Calculated properties

| formula | symmetry | theory | result |
|---|---|---|---|
| Li3CdGa | P21/m | r2SCAN | unscreened plasma energy of free electrons 5.29 eV; least unscreened plasma energy over polarisations 4.18 eV; lowest plasmon 10.89 eV; plasmonic quality −ε1/ε2 at 633 nm 0.25; sunlight absorbed by an opaque piece 39 %; daylight through a 10 nm film 32 % |
| NbMnRuAl | F-43m | r2SCAN | unscreened plasma energy of free electrons 3.03 eV; lowest plasmon 19.07 eV; sunlight absorbed by an opaque piece 45 %; daylight through a 10 nm film 19 %; mean interband ε2 from 800 to 2500 nm 35 |
| AcCuGa6 | P4/mmm, No. 123 | r2SCAN | unscreened plasma energy of free electrons 4.84 eV; least unscreened plasma energy over polarisations 3.69 eV; lowest plasmon 13.69 eV; plasmonic quality −ε1/ε2 at 633 nm 0.02; sunlight absorbed by an opaque piece 34 %; daylight through a 10 nm film 16 % |
| Zr2Pd2Ga3 | C2/m | r2SCAN | unscreened plasma energy of free electrons 3.70 eV; least unscreened plasma energy over polarisations 3.05 eV; lowest plasmon 14.58 eV; plasmonic quality −ε1/ε2 at 633 nm 0.05; sunlight absorbed by an opaque piece 43 %; daylight through a 10 nm film 27 % |
| BaIn4 | I4/mmm | r2SCAN | unscreened plasma energy of free electrons 4.02 eV; least unscreened plasma energy over polarisations 2.54 eV; lowest plasmon 10.57 eV; plasmonic quality −ε1/ε2 at 633 nm 0.03; sunlight absorbed by an opaque piece 37 %; daylight through a 10 nm film 16 % |
| Ti5Nb5Si6 | Amm2, No. 38 | r2SCAN | unscreened plasma energy of free electrons 2.27 eV; least unscreened plasma energy over polarisations 1.56 eV; lowest plasmon 19.42 eV; sunlight absorbed by an opaque piece 44 %; daylight through a 10 nm film 19 %; width of hyperbolic range 0.00 eV |
| Y5RuPd4 | P4/mmm, No. 123 | r2SCAN | unscreened plasma energy of free electrons 5.03 eV; least unscreened plasma energy over polarisations 4.97 eV; lowest plasmon 11.26 eV; plasmonic quality −ε1/ε2 at 633 nm 0.55; sunlight absorbed by an opaque piece 39 %; daylight through a 10 nm film 41 % |
| Pt12Ga3Ge | P4/mmm, No. 123 | r2SCAN | unscreened plasma energy of free electrons 3.16 eV; least unscreened plasma energy over polarisations 3.03 eV; lowest plasmon 21.14 eV; sunlight absorbed by an opaque piece 41 %; daylight through a 10 nm film 9 %; width of hyperbolic range 0.00 eV |